formula, space group, functional, electron mass (at 4° from c) [m_e], electron mass (at 24° from the normal to the bc plane) [m_e], electron mass (at 15° from [1−10]) [m_e]
Li3V2O2(PO4)2, P-1, r2SCAN+U, 1.2, 5.6, 30